Relaxed structures from a DFT study of these cases:
- a 2-atom Ti cluster on bare GaN(10-10)
- a single Ti adatom on bare GaN(10-10)
- a 3-atom Ti cluster on bare GaN(10-10)
- a 4-atom Ti cluster on bare GaN(10-10)
- a 5-atom Ti cluster on bare GaN(10-10)
- a 6-atom Ti cluster on bare GaN(10-10)

They can include metastable forms and reference structures, such as a clean host or a free molecule. Learned potentials proposed many of the starting structures, and made any amorphous part.

A slab (Ga48N48Ti4, net moment 4 μB), relaxed in r2SCAN+rVV10 with the first 48 atoms held:
100
Lattice="10.8451 0 0 -4.9375 9.0948 0 0 0 27.6" pbc="T T F"
N 8.517 0.959 2
N 0.464 2.475 2
N 3.256 3.991 2
N 6.048 5.507 2
N -2.005 7.022 2
N 0.787 8.538 2
Ga 1.319 0.9 2.248
Ga 4.111 2.416 2.248
Ga 6.903 3.932 2.248
Ga -1.15 5.448 2.248
Ga 1.642 6.964 2.248
Ga 4.434 8.479 2.248
Ga 6.825 0.746 2.797
Ga -1.228 2.262 2.797
Ga 1.564 3.778 2.797
Ga 4.356 5.293 2.797
Ga -3.697 6.809 2.797
Ga -0.904 8.325 2.797
N 3.105 0.939 2.882
N 5.898 2.455 2.882
N -2.156 3.97 2.882
N 0.637 5.486 2.882
N 3.429 7.002 2.882
N -4.624 8.518 2.882
N 7.118 0.207 4.729
N -0.935 1.723 4.729
N 1.857 3.238 4.729
N 4.649 4.754 4.729
N -3.404 6.27 4.729
N -0.612 7.786 4.729
Ga -0.011 0.02 4.779
Ga 2.781 1.536 4.779
Ga 5.573 3.052 4.779
Ga -2.48 4.567 4.779
Ga 0.312 6.083 4.779
Ga 3.105 7.599 4.779
N 1.699 0.199 5.649
Ga 8.215 1.514 5.622
N 4.491 1.715 5.649
Ga 0.162 3.03 5.622
N 7.284 3.231 5.649
Ga 2.955 4.546 5.622
N -0.77 4.747 5.649
Ga 5.747 6.062 5.622
N 2.023 6.263 5.649
Ga -2.306 7.578 5.622
N 4.815 7.778 5.649
Ga 0.486 9.093 5.622
Ga 1.387 0.772 7.501
N 8.511 0.951 7.476
Ga 4.208 2.281 7.521
N 0.46 2.478 7.455
Ga 6.958 3.784 7.489
N 3.266 3.992 7.469
Ga -1.072 5.317 7.462
N 6.026 5.501 7.493
Ga 1.729 6.84 7.501
N -2 7.025 7.477
Ga 4.483 8.324 7.526
N 0.811 8.56 7.504
N -2.153 3.986 8.336
Ga 7.116 6.858 8.318
Ga -0.917 8.381 8.331
N 3.093 0.967 8.388
Ga 9.618 2.257 8.377
Ga 1.559 3.782 8.357
Ga 4.309 5.304 8.41
N 0.618 5.502 8.37
N 6.196 8.541 8.382
Ga 6.861 0.784 8.452
N 5.91 2.489 8.453
N 3.38 7.017 8.481
Ga 8.355 4.566 10.105
N 9.913 1.688 10.176
N 1.887 3.217 10.153
Ga 0.304 6.087 10.167
N -3.391 6.272 10.208
N -0.604 7.788 10.229
Ga 2.819 1.522 10.305
N 4.634 4.717 10.297
Ga 5.87 9.071 10.293
N 7.183 0.216 10.37
Ga 5.645 3.035 10.38
Ga 3.06 7.528 10.444
Ga 5.378 0.151 10.909
Ga 5.669 6.18 10.884
Ga -2.39 7.743 10.884
N 1.672 0.223 11.121
N 4.511 1.724 11.137
Ga 0.268 2.848 11.143
N 7.364 3.35 11.211
Ga 2.912 4.498 11.204
N -0.821 4.802 11.17
N 4.802 7.747 11.158
N 1.861 6.185 11.303
Ga 8.34 1.532 11.404
Ti -2.044 3.873 12.597
Ti 0.579 4.972 12.611
Ti -0.423 2.241 13.591
Ti -0.789 4.459 14.77

A slab (Ga48N48Ti4, net moment 4 μB), relaxed in r2SCAN+rVV10 with the first 48 atoms held:
100
Lattice="10.8451 0 0 -4.9375 9.0948 0 0 0 27.6" pbc="T T F"
N 8.517 0.959 2
N 0.464 2.475 2
N 3.256 3.991 2
N 6.048 5.507 2
N -2.005 7.022 2
N 0.787 8.538 2
Ga 1.319 0.9 2.248
Ga 4.111 2.416 2.248
Ga 6.903 3.932 2.248
Ga -1.15 5.448 2.248
Ga 1.642 6.964 2.248
Ga 4.434 8.479 2.248
Ga 6.825 0.746 2.797
Ga -1.228 2.262 2.797
Ga 1.564 3.778 2.797
Ga 4.356 5.293 2.797
Ga -3.697 6.809 2.797
Ga -0.904 8.325 2.797
N 3.105 0.939 2.882
N 5.898 2.455 2.882
N -2.156 3.97 2.882
N 0.637 5.486 2.882
N 3.429 7.002 2.882
N -4.624 8.518 2.882
N 7.118 0.207 4.729
N -0.935 1.723 4.729
N 1.857 3.238 4.729
N 4.649 4.754 4.729
N -3.404 6.27 4.729
N -0.612 7.786 4.729
Ga -0.011 0.02 4.779
Ga 2.781 1.536 4.779
Ga 5.573 3.052 4.779
Ga -2.48 4.567 4.779
Ga 0.312 6.083 4.779
Ga 3.105 7.599 4.779
N 1.699 0.199 5.649
Ga 8.215 1.514 5.622
N 4.491 1.715 5.649
Ga 0.162 3.03 5.622
N 7.284 3.231 5.649
Ga 2.955 4.546 5.622
N -0.77 4.747 5.649
Ga 5.747 6.062 5.622
N 2.023 6.263 5.649
Ga -2.306 7.578 5.622
N 4.815 7.778 5.649
Ga 0.486 9.093 5.622
Ga 1.696 6.843 7.43
Ga 1.384 0.768 7.527
N 8.504 0.971 7.502
Ga 4.196 2.266 7.517
N 0.447 2.48 7.504
Ga 6.994 3.787 7.536
N 3.259 3.97 7.464
Ga -1.107 5.305 7.476
N 6.056 5.501 7.492
N -2.007 7.04 7.493
Ga 4.535 8.377 7.463
N 0.787 8.555 7.49
N 3.45 6.963 8.223
N 0.64 5.48 8.29
Ga 6.785 0.806 8.435
N 3.068 0.995 8.421
Ga 9.582 2.293 8.422
N 5.878 2.505 8.431
Ga 1.597 3.77 8.4
Ga 4.353 5.235 8.386
Ga 7.127 6.84 8.37
Ga -0.926 8.416 8.384
N -2.151 4.027 8.464
N 6.18 8.546 8.45
Ga 3.114 7.591 9.921
Ga 0.275 6.134 10.008
N -0.638 7.792 10.226
N 7.149 0.157 10.252
N -0.951 1.757 10.329
N 1.914 3.284 10.292
N 4.594 4.73 10.291
N 7.426 6.26 10.3
Ga 10.815 0.047 10.374
Ga 2.836 1.534 10.389
Ga 5.59 2.992 10.404
Ga -2.454 4.545 10.404
Ga 0.141 3.192 10.905
Ga 5.628 6.168 10.892
Ga -2.399 7.757 10.89
N 1.966 6.425 10.987
N 1.665 0.227 11.164
N 4.533 1.643 11.156
Ga 8.122 1.571 11.244
N 7.304 3.241 11.172
N -0.645 4.877 11.227
N 4.685 7.768 11.151
Ga 2.935 4.62 11.43
Ga 0.481 9.084 11.372
Ti 2.918 7.9 12.345
Ti 0.728 6.079 12.529
Ti 2.635 5.809 14.028
Ti 1.184 8.15 14.053

A slab (Ga48N48Ti4, net moment 2 μB), relaxed in r2SCAN+rVV10 with the first 48 atoms held:
100
Lattice="10.8451 0 0 -4.9375 9.0948 0 0 0 27.6" pbc="T T F"
N 8.517 0.959 2
N 0.464 2.475 2
N 3.256 3.991 2
N 6.048 5.507 2
N -2.005 7.022 2
N 0.787 8.538 2
Ga 1.319 0.9 2.248
Ga 4.111 2.416 2.248
Ga 6.903 3.932 2.248
Ga -1.15 5.448 2.248
Ga 1.642 6.964 2.248
Ga 4.434 8.479 2.248
Ga 6.825 0.746 2.797
Ga -1.228 2.262 2.797
Ga 1.564 3.778 2.797
Ga 4.356 5.293 2.797
Ga -3.697 6.809 2.797
Ga -0.904 8.325 2.797
N 3.105 0.939 2.882
N 5.898 2.455 2.882
N -2.156 3.97 2.882
N 0.637 5.486 2.882
N 3.429 7.002 2.882
N -4.624 8.518 2.882
N 7.118 0.207 4.729
N -0.935 1.723 4.729
N 1.857 3.238 4.729
N 4.649 4.754 4.729
N -3.404 6.27 4.729
N -0.612 7.786 4.729
Ga -0.011 0.02 4.779
Ga 2.781 1.536 4.779
Ga 5.573 3.052 4.779
Ga -2.48 4.567 4.779
Ga 0.312 6.083 4.779
Ga 3.105 7.599 4.779
N 1.699 0.199 5.649
Ga 8.215 1.514 5.622
N 4.491 1.715 5.649
Ga 0.162 3.03 5.622
N 7.284 3.231 5.649
Ga 2.955 4.546 5.622
N -0.77 4.747 5.649
Ga 5.747 6.062 5.622
N 2.023 6.263 5.649
Ga -2.306 7.578 5.622
N 4.815 7.778 5.649
Ga 0.486 9.093 5.622
Ga 6.952 3.812 7.43
Ga 1.417 0.753 7.537
N 8.517 0.937 7.461
Ga 4.155 2.271 7.479
N 0.476 2.467 7.49
N 3.253 4.006 7.492
Ga -1.048 5.347 7.461
N 6.049 5.525 7.485
Ga 1.7 6.835 7.524
N -2.014 7.036 7.502
Ga 4.522 8.329 7.515
N 0.763 8.546 7.507
N 8.711 3.923 8.214
N 5.897 2.459 8.311
Ga 6.851 0.742 8.395
Ga 9.617 2.2 8.373
Ga 1.543 3.808 8.371
Ga 4.334 5.386 8.37
Ga -3.725 6.866 8.442
N 3.39 7.057 8.408
N -4.639 8.564 8.426
N 3.113 0.997 8.474
N 0.595 5.514 8.454
Ga -0.945 8.351 8.45
Ga -2.463 4.56 9.905
Ga 5.504 3.127 10.025
N 4.611 4.787 10.218
N 7.468 6.203 10.239
N 7.18 0.24 10.274
N 9.873 1.696 10.275
N 1.845 3.221 10.304
Ga 2.805 1.492 10.419
Ga 0.28 6.127 10.379
Ga 3.156 7.585 10.364
N -0.638 7.83 10.353
Ga -4.897 9.051 10.392
Ga 5.411 0.148 10.921
Ga 0.047 3.14 10.897
Ga 2.852 4.73 10.875
N 7.217 3.396 11.001
N -0.907 4.736 11.143
N 4.844 7.738 11.147
N 1.727 0.197 11.195
N 1.984 6.293 11.165
N 4.637 1.853 11.259
Ga 5.747 6.089 11.337
Ga 8.258 1.51 11.397
Ga -2.409 7.593 11.428
Ti -2.687 4.955 12.308
Ti 6.194 2.799 12.489
Ti 8.174 2.846 14.029
Ti 6.453 5.233 13.987

A slab (Ga48N48Ti4, net moment 2 μB), relaxed in PBEsol with the first 48 atoms held:
100
Lattice="10.8451 0 0 -4.9375 9.0948 0 0 0 27.6" pbc="T T F"
N 8.517 0.959 2
N 0.464 2.475 2
N 3.256 3.991 2
N 6.048 5.507 2
N -2.005 7.022 2
N 0.787 8.538 2
Ga 1.319 0.9 2.248
Ga 4.111 2.416 2.248
Ga 6.903 3.932 2.248
Ga -1.15 5.448 2.248
Ga 1.642 6.964 2.248
Ga 4.434 8.479 2.248
Ga 6.825 0.746 2.797
Ga -1.228 2.262 2.797
Ga 1.564 3.778 2.797
Ga 4.356 5.293 2.797
Ga -3.697 6.809 2.797
Ga -0.904 8.325 2.797
N 3.105 0.939 2.882
N 5.898 2.455 2.882
N -2.156 3.97 2.882
N 0.637 5.486 2.882
N 3.429 7.002 2.882
N -4.624 8.518 2.882
N 7.118 0.207 4.729
N -0.935 1.723 4.729
N 1.857 3.238 4.729
N 4.649 4.754 4.729
N -3.404 6.27 4.729
N -0.612 7.786 4.729
Ga -0.011 0.02 4.779
Ga 2.781 1.536 4.779
Ga 5.573 3.052 4.779
Ga -2.48 4.567 4.779
Ga 0.312 6.083 4.779
Ga 3.105 7.599 4.779
N 1.699 0.199 5.649
Ga 8.215 1.514 5.622
N 4.491 1.715 5.649
Ga 0.162 3.03 5.622
N 7.284 3.231 5.649
Ga 2.955 4.546 5.622
N -0.77 4.747 5.649
Ga 5.747 6.062 5.622
N 2.023 6.263 5.649
Ga -2.306 7.578 5.622
N 4.815 7.778 5.649
Ga 0.486 9.093 5.622
Ga 1.367 0.764 7.485
N 8.509 0.964 7.508
Ga 4.199 2.302 7.485
N 0.458 2.481 7.475
Ga 6.998 3.805 7.517
N 3.255 3.999 7.475
Ga -1.094 5.309 7.481
N 6.048 5.515 7.508
Ga 1.728 6.841 7.481
N -2.006 7.024 7.475
Ga 4.489 8.33 7.517
N 0.786 8.541 7.475
N 3.09 0.966 8.33
N 0.63 5.498 8.333
Ga 6.795 0.742 8.417
Ga -1.22 2.3 8.408
N 5.9 2.478 8.4
Ga 1.559 3.787 8.412
Ga 4.32 5.308 8.407
Ga -3.677 6.832 8.417
Ga -0.929 8.37 8.367
N 6.2 8.528 8.4
N -2.145 4.016 8.458
N 3.384 7.018 8.458
Ga 2.785 1.528 10.143
Ga 0.28 6.142 10.071
N 1.873 3.209 10.199
N -0.625 7.81 10.178
N 7.089 0.139 10.315
N -0.923 1.718 10.276
Ga 5.671 3.095 10.254
N 4.647 4.742 10.276
N -3.331 6.258 10.316
Ga 5.807 9.057 10.253
Ga -2.401 4.535 10.379
Ga 3.09 7.516 10.379
Ga 8.138 1.613 10.892
Ga 5.706 6.181 10.892
N 1.666 0.19 10.988
N 4.517 1.738 10.988
N 7.323 3.227 11.18
N 4.797 7.743 11.179
N -0.653 4.845 11.253
N 1.877 6.218 11.253
Ga -2.227 7.559 11.315
Ga 0.458 9.017 11.315
Ga 0.327 2.803 11.417
Ga 3.055 4.284 11.417
Ti 0.748 5.282 12.394
Ti 1.867 0.533 12.784
Ti 4.119 1.757 12.783
Ti -0.855 8.234 13.532

A slab (Ga48N48Ti4, net moment 2 μB), relaxed in rev-vdW-DF2 with the first 48 atoms held:
100
Lattice="10.8451 0 0 -4.9375 9.0948 0 0 0 27.6" pbc="T T F"
N 8.517 0.959 2
N 0.464 2.475 2
N 3.256 3.991 2
N 6.048 5.507 2
N -2.005 7.022 2
N 0.787 8.538 2
Ga 1.319 0.9 2.248
Ga 4.111 2.416 2.248
Ga 6.903 3.932 2.248
Ga -1.15 5.448 2.248
Ga 1.642 6.964 2.248
Ga 4.434 8.479 2.248
Ga 6.825 0.746 2.797
Ga -1.228 2.262 2.797
Ga 1.564 3.778 2.797
Ga 4.356 5.293 2.797
Ga -3.697 6.809 2.797
Ga -0.904 8.325 2.797
N 3.105 0.939 2.882
N 5.898 2.455 2.882
N -2.156 3.97 2.882
N 0.637 5.486 2.882
N 3.429 7.002 2.882
N -4.624 8.518 2.882
N 7.118 0.207 4.729
N -0.935 1.723 4.729
N 1.857 3.238 4.729
N 4.649 4.754 4.729
N -3.404 6.27 4.729
N -0.612 7.786 4.729
Ga -0.011 0.02 4.779
Ga 2.781 1.536 4.779
Ga 5.573 3.052 4.779
Ga -2.48 4.567 4.779
Ga 0.312 6.083 4.779
Ga 3.105 7.599 4.779
N 1.699 0.199 5.649
Ga 8.215 1.514 5.622
N 4.491 1.715 5.649
Ga 0.162 3.03 5.622
N 7.284 3.231 5.649
Ga 2.955 4.546 5.622
N -0.77 4.747 5.649
Ga 5.747 6.062 5.622
N 2.023 6.263 5.649
Ga -2.306 7.578 5.622
N 4.815 7.778 5.649
Ga 0.486 9.093 5.622
Ga 1.368 0.761 7.501
N 8.51 0.965 7.523
Ga 4.201 2.299 7.501
N 0.458 2.482 7.491
Ga 6.998 3.801 7.537
N 3.253 3.999 7.491
Ga -1.093 5.303 7.499
N 6.047 5.516 7.523
Ga 1.732 6.837 7.499
N -2.007 7.024 7.489
Ga 4.493 8.329 7.537
N 0.786 8.541 7.489
N 3.091 0.966 8.361
Ga -1.218 2.297 8.442
N 5.898 2.476 8.439
Ga 4.322 5.304 8.442
N 0.632 5.495 8.365
Ga -0.926 8.363 8.401
N 6.203 8.529 8.439
Ga 6.798 0.737 8.451
Ga 1.563 3.78 8.456
N -2.147 4.016 8.495
Ga -3.675 6.827 8.451
N 3.386 7.02 8.495
Ga 0.284 6.135 10.112
Ga 2.786 1.527 10.181
N -0.626 7.811 10.225
N -0.922 1.721 10.322
Ga 5.666 3.087 10.306
N 1.871 3.213 10.262
N 4.644 4.742 10.322
Ga 5.816 9.057 10.305
N 7.085 0.141 10.362
Ga -2.405 4.533 10.432
N -3.331 6.262 10.362
Ga 3.093 7.518 10.431
Ga 8.143 1.607 10.976
Ga 5.708 6.173 10.976
N 1.674 0.203 11.071
N 4.502 1.738 11.072
N 7.316 3.229 11.257
N -0.66 4.856 11.322
N 1.87 6.231 11.322
N 4.799 7.75 11.256
Ga -2.216 7.546 11.396
Ga 0.464 9 11.396
Ga 0.322 2.796 11.509
Ga 3.065 4.283 11.51
Ti 0.729 5.316 12.476
Ti 1.858 0.526 12.88
Ti 4.131 1.759 12.88
Ti -0.841 8.21 13.649

A slab (Ga48N48Ti4, net moment 2 μB), relaxed in PBEsol with the first 48 atoms held:
100
Lattice="10.8451 0 0 -4.9375 9.0948 0 0 0 27.6" pbc="T T F"
N 8.517 0.959 2
N 0.464 2.475 2
N 3.256 3.991 2
N 6.048 5.507 2
N -2.005 7.022 2
N 0.787 8.538 2
Ga 1.319 0.9 2.248
Ga 4.111 2.416 2.248
Ga 6.903 3.932 2.248
Ga -1.15 5.448 2.248
Ga 1.642 6.964 2.248
Ga 4.434 8.479 2.248
Ga 6.825 0.746 2.797
Ga -1.228 2.262 2.797
Ga 1.564 3.778 2.797
Ga 4.356 5.293 2.797
Ga -3.697 6.809 2.797
Ga -0.904 8.325 2.797
N 3.105 0.939 2.882
N 5.898 2.455 2.882
N -2.156 3.97 2.882
N 0.637 5.486 2.882
N 3.429 7.002 2.882
N -4.624 8.518 2.882
N 7.118 0.207 4.729
N -0.935 1.723 4.729
N 1.857 3.238 4.729
N 4.649 4.754 4.729
N -3.404 6.27 4.729
N -0.612 7.786 4.729
Ga -0.011 0.02 4.779
Ga 2.781 1.536 4.779
Ga 5.573 3.052 4.779
Ga -2.48 4.567 4.779
Ga 0.312 6.083 4.779
Ga 3.105 7.599 4.779
N 1.699 0.199 5.649
Ga 8.215 1.514 5.622
N 4.491 1.715 5.649
Ga 0.162 3.03 5.622
N 7.284 3.231 5.649
Ga 2.955 4.546 5.622
N -0.77 4.747 5.649
Ga 5.747 6.062 5.622
N 2.023 6.263 5.649
Ga -2.306 7.578 5.622
N 4.815 7.778 5.649
Ga 0.486 9.093 5.622
Ga 1.387 0.777 7.502
N 8.509 0.947 7.478
Ga 4.211 2.287 7.527
N 0.462 2.484 7.456
Ga 6.953 3.787 7.491
N 3.265 3.994 7.477
Ga -1.069 5.319 7.463
N 6.017 5.499 7.502
Ga 1.734 6.84 7.503
N -2.002 7.024 7.479
Ga 4.482 8.318 7.531
N 0.812 8.561 7.508
N -2.154 3.983 8.342
Ga 7.112 6.856 8.322
Ga -0.923 8.385 8.332
N 3.093 0.974 8.392
Ga -1.222 2.255 8.37
Ga 1.563 3.782 8.385
Ga 4.303 5.292 8.449
N 0.62 5.505 8.374
N 6.198 8.542 8.386
Ga 6.86 0.782 8.458
N 5.917 2.493 8.476
N 3.379 7.013 8.498
Ga -2.478 4.592 10.099
N 9.918 1.671 10.166
N 1.881 3.218 10.175
Ga 0.311 6.119 10.156
N -3.399 6.278 10.218
N -0.62 7.801 10.225
Ga 2.823 1.525 10.308
N 4.627 4.701 10.339
Ga 5.875 9.052 10.297
N 7.192 0.221 10.384
Ga 5.653 3.035 10.405
Ga 3.057 7.513 10.46
Ga 5.38 0.144 10.922
Ga 5.656 6.174 10.906
Ga -2.398 7.75 10.905
N 1.667 0.237 11.142
N 4.516 1.724 11.165
Ga 0.284 2.788 11.161
N -0.8 4.812 11.168
N 4.797 7.751 11.184
N 7.396 3.375 11.285
Ga 8.367 1.532 11.36
Ga 2.962 4.371 11.421
N 1.817 6.258 11.356
Ti -1.952 3.893 12.513
Ti 0.711 5.009 12.508
Ti -0.132 2.449 13.709
Ti -0.699 4.472 14.747

A slab (Ga48N48Ti4, net moment 2 μB), relaxed in rev-vdW-DF2 with the first 48 atoms held:
100
Lattice="10.8451 0 0 -4.9375 9.0948 0 0 0 27.6" pbc="T T F"
N 8.517 0.959 2
N 0.464 2.475 2
N 3.256 3.991 2
N 6.048 5.507 2
N -2.005 7.022 2
N 0.787 8.538 2
Ga 1.319 0.9 2.248
Ga 4.111 2.416 2.248
Ga 6.903 3.932 2.248
Ga -1.15 5.448 2.248
Ga 1.642 6.964 2.248
Ga 4.434 8.479 2.248
Ga 6.825 0.746 2.797
Ga -1.228 2.262 2.797
Ga 1.564 3.778 2.797
Ga 4.356 5.293 2.797
Ga -3.697 6.809 2.797
Ga -0.904 8.325 2.797
N 3.105 0.939 2.882
N 5.898 2.455 2.882
N -2.156 3.97 2.882
N 0.637 5.486 2.882
N 3.429 7.002 2.882
N -4.624 8.518 2.882
N 7.118 0.207 4.729
N -0.935 1.723 4.729
N 1.857 3.238 4.729
N 4.649 4.754 4.729
N -3.404 6.27 4.729
N -0.612 7.786 4.729
Ga -0.011 0.02 4.779
Ga 2.781 1.536 4.779
Ga 5.573 3.052 4.779
Ga -2.48 4.567 4.779
Ga 0.312 6.083 4.779
Ga 3.105 7.599 4.779
N 1.699 0.199 5.649
Ga 8.215 1.514 5.622
N 4.491 1.715 5.649
Ga 0.162 3.03 5.622
N 7.284 3.231 5.649
Ga 2.955 4.546 5.622
N -0.77 4.747 5.649
Ga 5.747 6.062 5.622
N 2.023 6.263 5.649
Ga -2.306 7.578 5.622
N 4.815 7.778 5.649
Ga 0.486 9.093 5.622
Ga 1.387 0.775 7.519
N 8.509 0.949 7.494
Ga 4.211 2.286 7.544
N 0.461 2.487 7.475
Ga 6.955 3.783 7.508
N 3.262 3.995 7.493
Ga -1.066 5.314 7.48
N 6.017 5.5 7.514
Ga 1.736 6.836 7.522
N -2.002 7.024 7.49
Ga 4.483 8.315 7.549
N 0.812 8.561 7.522
N 3.092 0.975 8.425
Ga -1.219 2.248 8.411
Ga 1.567 3.776 8.431
N -2.151 3.982 8.375
N 0.62 5.504 8.412
Ga 7.115 6.852 8.354
Ga -0.922 8.382 8.365
N 6.197 8.541 8.421
Ga 6.862 0.776 8.492
N 5.916 2.49 8.508
Ga 4.306 5.288 8.484
N 3.379 7.014 8.537
Ga -2.474 4.586 10.142
N 9.912 1.671 10.224
N 1.884 3.226 10.239
Ga 0.308 6.117 10.203
N -3.396 6.278 10.258
N -0.624 7.804 10.265
Ga 5.874 9.046 10.343
N 7.192 0.223 10.432
Ga 2.825 1.52 10.354
Ga 5.657 3.029 10.449
N 4.631 4.699 10.38
Ga 3.058 7.511 10.517
Ga 5.384 0.131 11.013
Ga 5.667 6.16 10.992
Ga -2.392 7.737 10.996
N 1.666 0.236 11.209
N 4.515 1.725 11.237
Ga 0.295 2.766 11.247
N -0.803 4.822 11.245
N 7.39 3.385 11.346
N 4.8 7.747 11.26
N 1.797 6.281 11.436
Ga 8.37 1.518 11.461
Ga 3.003 4.339 11.533
Ti -1.98 3.919 12.589
Ti 0.728 5.021 12.572
Ti -0.249 2.388 13.776
Ti -0.727 4.507 14.831

A slab (Ga48N48Ti5, net moment 4 μB), relaxed in r2SCAN+rVV10 with the first 48 atoms held:
101
Lattice="10.8451 0 0 -4.9375 9.0948 0 0 0 27.6" pbc="T T F"
N 8.517 0.959 2
N 0.464 2.475 2
N 3.256 3.991 2
N 6.048 5.507 2
N -2.005 7.022 2
N 0.787 8.538 2
Ga 1.319 0.9 2.248
Ga 4.111 2.416 2.248
Ga 6.903 3.932 2.248
Ga -1.15 5.448 2.248
Ga 1.642 6.964 2.248
Ga 4.434 8.479 2.248
Ga 6.825 0.746 2.797
Ga -1.228 2.262 2.797
Ga 1.564 3.778 2.797
Ga 4.356 5.293 2.797
Ga -3.697 6.809 2.797
Ga -0.904 8.325 2.797
N 3.105 0.939 2.882
N 5.898 2.455 2.882
N -2.156 3.97 2.882
N 0.637 5.486 2.882
N 3.429 7.002 2.882
N -4.624 8.518 2.882
N 7.118 0.207 4.729
N -0.935 1.723 4.729
N 1.857 3.238 4.729
N 4.649 4.754 4.729
N -3.404 6.27 4.729
N -0.612 7.786 4.729
Ga -0.011 0.02 4.779
Ga 2.781 1.536 4.779
Ga 5.573 3.052 4.779
Ga -2.48 4.567 4.779
Ga 0.312 6.083 4.779
Ga 3.105 7.599 4.779
N 1.699 0.199 5.649
Ga 8.215 1.514 5.622
N 4.491 1.715 5.649
Ga 0.162 3.03 5.622
N 7.284 3.231 5.649
Ga 2.955 4.546 5.622
N -0.77 4.747 5.649
Ga 5.747 6.062 5.622
N 2.023 6.263 5.649
Ga -2.306 7.578 5.622
N 4.815 7.778 5.649
Ga 0.486 9.093 5.622
Ga 1.398 0.771 7.494
N 8.507 0.96 7.479
Ga 4.182 2.282 7.489
N 0.461 2.484 7.498
Ga 6.976 3.8 7.489
N 3.255 3.992 7.465
Ga -1.083 5.311 7.498
N 6.046 5.508 7.465
Ga 1.702 6.832 7.485
N -2.01 7.029 7.498
Ga 4.511 8.357 7.484
N 0.791 8.546 7.479
Ga 6.815 0.762 8.432
N 3.101 0.967 8.405
Ga 9.581 2.27 8.392
N 5.89 2.469 8.375
Ga 1.581 3.808 8.394
N 8.666 3.99 8.407
Ga 4.342 5.318 8.374
N 0.624 5.509 8.397
Ga 7.115 6.811 8.394
N 3.414 7.029 8.364
Ga -0.89 8.358 8.396
N -4.634 8.541 8.389
N 4.658 4.733 10.149
Ga 0.06 0.047 10.237
Ga 5.578 3.032 10.189
Ga 3.104 7.602 10.171
N 7.12 0.2 10.252
Ga 2.781 1.481 10.276
N 9.9 1.703 10.259
N 1.906 3.224 10.271
Ga -2.434 4.544 10.277
Ga 0.26 6.04 10.253
N 7.424 6.223 10.273
N -0.586 7.782 10.263
Ga 0.112 3.143 10.87
Ga -2.371 7.681 10.871
N 2.033 6.205 11.039
N 4.866 7.743 11.018
N 4.518 1.699 11.134
N 7.276 3.209 11.147
N 1.71 0.183 11.158
N -0.765 4.726 11.157
Ga 3.084 4.453 11.31
Ga 5.751 5.895 11.307
Ga 8.263 1.364 11.421
Ga 0.582 8.98 11.434
Ti 2.139 6.678 12.799
Ti 4.473 7.981 12.778
Ti 4.447 2.332 12.911
Ti 6.776 3.513 12.924
Ti 4.471 5.061 13.621

A slab (Ga48N48Ti5, net moment 4 μB), relaxed in r2SCAN+rVV10 with the first 48 atoms held:
101
Lattice="10.8451 0 0 -4.9375 9.0948 0 0 0 27.6" pbc="T T F"
N 8.517 0.959 2
N 0.464 2.475 2
N 3.256 3.991 2
N 6.048 5.507 2
N -2.005 7.022 2
N 0.787 8.538 2
Ga 1.319 0.9 2.248
Ga 4.111 2.416 2.248
Ga 6.903 3.932 2.248
Ga -1.15 5.448 2.248
Ga 1.642 6.964 2.248
Ga 4.434 8.479 2.248
Ga 6.825 0.746 2.797
Ga -1.228 2.262 2.797
Ga 1.564 3.778 2.797
Ga 4.356 5.293 2.797
Ga -3.697 6.809 2.797
Ga -0.904 8.325 2.797
N 3.105 0.939 2.882
N 5.898 2.455 2.882
N -2.156 3.97 2.882
N 0.637 5.486 2.882
N 3.429 7.002 2.882
N -4.624 8.518 2.882
N 7.118 0.207 4.729
N -0.935 1.723 4.729
N 1.857 3.238 4.729
N 4.649 4.754 4.729
N -3.404 6.27 4.729
N -0.612 7.786 4.729
Ga -0.011 0.02 4.779
Ga 2.781 1.536 4.779
Ga 5.573 3.052 4.779
Ga -2.48 4.567 4.779
Ga 0.312 6.083 4.779
Ga 3.105 7.599 4.779
N 1.699 0.199 5.649
Ga 8.215 1.514 5.622
N 4.491 1.715 5.649
Ga 0.162 3.03 5.622
N 7.284 3.231 5.649
Ga 2.955 4.546 5.622
N -0.77 4.747 5.649
Ga 5.747 6.062 5.622
N 2.023 6.263 5.649
Ga -2.306 7.578 5.622
N 4.815 7.778 5.649
Ga 0.486 9.093 5.622
Ga -1.093 5.343 7.438
Ga 1.399 0.753 7.478
N 8.495 0.958 7.49
Ga 4.204 2.293 7.516
N 0.475 2.455 7.452
Ga 6.941 3.78 7.5
N 3.269 4.005 7.489
N 6.035 5.509 7.486
Ga 1.749 6.85 7.503
N -2.014 7.045 7.472
Ga 4.485 8.339 7.515
N 0.789 8.55 7.495
N -2.141 3.967 8.286
N 0.63 5.472 8.288
Ga 6.796 0.764 8.442
N 3.085 0.965 8.398
Ga -1.206 2.269 8.363
Ga 1.545 3.764 8.362
Ga 4.356 5.329 8.434
Ga 7.126 6.835 8.392
Ga -0.911 8.349 8.416
N -4.639 8.555 8.397
N 5.875 2.491 8.496
N 3.413 7.045 8.496
Ga -2.418 4.53 10.056
Ga 0.326 5.999 10.066
Ga 10.795 0.087 10.197
Ga 2.749 1.611 10.19
N -0.921 1.803 10.232
N 1.779 3.273 10.235
N 7.446 6.207 10.174
N -0.568 7.727 10.208
N 7.125 0.243 10.339
N 4.62 4.763 10.326
Ga 5.54 3.027 10.443
Ga 3.142 7.618 10.445
Ga 8.178 1.714 10.918
Ga 2.817 4.686 10.911
Ga -2.318 7.548 11.133
N 1.668 0.243 11.217
N 7.336 3.356 11.208
N 1.907 6.285 11.197
N 4.369 1.698 11.257
N -0.929 5.028 11.276
Ga 5.767 6.008 11.327
N 4.906 7.862 11.262
Ga 0.509 9.079 11.366
Ga 0.164 3.026 11.662
Ti -2.741 5.291 12.432
Ti -0.207 6.755 12.405
Ti 3.175 0.577 12.633
Ti -4.401 8.169 12.657
Ti -2.114 7.366 13.88
